First-principles data

SnSi4Ge5 (I-4m2), +2% uniaxial strain along [001], other dimensions held
functional: GGA-PBEsol
mean nearest-neighbour distance: 2.445 Å
minimum first-shell coordination distance d_min of Ge: 2.421 Å
longest Ge bond length in the first coordination shell: 2.601 Å

orthorhombic CuSe (Cmcm, no. 63), +1.6% biaxial strain in (001), no Poisson relaxation
functional: GGA-PBEsol
mean nearest-neighbour distance: 2.368 Å
minimum first-shell coordination distance d_min of Se: 2.306 Å
longest Se bond length in the first coordination shell: 2.462 Å

tetragonal Zr4TaC5 (I4/mmm, no. 139), under uniaxial strain of +1.6% in the [100] direction, other dimensions fixed
functional: GGA-PBEsol
mean nearest-neighbour distance: 2.279 Å
minimum first-shell coordination distance d_min of C: 2.216 Å
longest C bond length in the first coordination shell: 2.388 Å

rhombohedral VTiCN (R3m, no. 160), under uniaxial strain of -1.5% in the [0001] direction, other dimensions fixed
functional: LDA
mean nearest-neighbour distance: 2.048 Å
minimum first-shell coordination distance d_min of C: 2.028 Å
longest C bond length in the first coordination shell: 2.076 Å